Formula & System & Functional & Remark & Result \\
\hline
CHCHCHCHCH dissociation into CHCHCH and C$_2$H$_2$ on the Si-terminated (011) surface of MnP-type RhSi (lattice axes b < a < c) & - & optB88-vdW//rev-vdW-DF2 & not checked against measurements & reaction energy with each species adsorbed separately -0.14 eV \\
elementary step IrI* → Ir* + I* on the Si-terminated (011) facet of IrSi (indexed in the cell with b < a < c) & - & rev-vdW-DF2 & this method puts whole depositions too far uphill & reaction energy with each species adsorbed separately 0.56 eV \\
the reaction Ta(Cp)* → Ta* + (Cp)* on N-terminated ε-TaN(10-11) & - & r2SCAN+rVV10//rev-vdW-DF2 & this method puts whole depositions too far uphill & reaction energy with each species adsorbed separately 1.36 eV \\
the reaction cyclo[CH(CH2CH3)CH2CH2CH2CH2CH2]* → cyclo[C(CH2CH3)CH2CH2CH2CH2CH2]* + H* on Mo(321) & - & RPBE//rev-vdW-DF2 & not checked against measurements & reaction energy with each species adsorbed separately -0.27 eV \\
the reaction Ru(cod)(CO)2* → Ru(CO)2* + cod* on Ru(0001) & cod: 1,5-cyclooctadiene & rev-vdW-DF2 & this method puts whole depositions too far uphill & reaction energy with each species adsorbed separately 0.00 eV \\
dissociation of adsorbed SiClI into SiI* and Cl* on Si-terminated Mo$_3$Si(110) & - & r2SCAN+rVV10//rev-vdW-DF2 & not checked against measurements & reaction energy with each species adsorbed separately 0.09 eV \\
bare Cu(111) & reaction HfI4 → HfI4* (between the inhibitors) at a full inhibitor layer of acetylacetone (enol) (bound by Hacac → C5H7O2* + ½ H2; 2.7 per nm²), 1.48 nm² cell & rev-vdW-DF2//r2SCAN+rVV10 & not checked against measurements; the inhibitors move aside, over an unknown barrier & reaction energy to the adsorbed products, relative to the separated reactants -2.96 eV \\
Al(CH$_3$)BrCl(ads) → AlBrCl(ads) + CH$_3$(ads) on γ-TiAl(110) with Al termination & - & RPBE//rev-vdW-DF2 & this method puts whole depositions too far uphill & reaction energy with each species adsorbed separately 0.20 eV \\
bare TiN(100) surface & reaction [C4H9S]* + Mo(cht)(CO)3 → [C4H9S]Mo(cht)(CO)2* + CO (Mo(cht)(CO)3 = tricarbonyl(cycloheptatriene)molybdenum) at a full inhibitor layer of butanethiol (bound by BuSH → C4H9S* + ½ H2; 5.6 per nm²), less one molecule per cell,, surface cell area 1.78 nm² & r2SCAN+rVV10 & not checked against measurements; a spectator ligand has slipped on or left its metal; the reference layer relaxed to a lower form & reaction energy between isolated reactants and isolated products 2.30 eV \\
splitting of adsorbed CH$_4$ into adsorbed CH$_3$ and one hydrogen adatom on the silicon-terminated (10$\bar{1}$1) plane of hexagonal MoSi$_2$ & - & RPBE//rev-vdW-DF2 & not checked against measurements & reaction energy with each species adsorbed separately -0.06 eV \\
cyclo[CH(SiH$_2$)CHCHCHCH]* → Cp(ads) + SiH$_2$* on the Si-terminated (111) surface of CoSi$_2$ & - & rev-vdW-DF2 & not checked against measurements & reaction energy with each species adsorbed separately -0.15 eV \\
hydroxylated monoclinic HfO2(-111), with 2.3 terminal OH and 2.3 bridging OH per nm² & reaction O-H* + MoO2Cl2 → O-MoO2Cl* + HCl, 1.31 nm² cell & HSE06-D3(BJ)//r2SCAN+rVV10 & not checked against measurements & reaction energy to the adsorbed products, relative to the separated reactants -2.35 eV; reaction energy between isolated reactants and isolated products -1.81 eV; byproduct desorption energy, E$_{des}$ 0.54 eV \\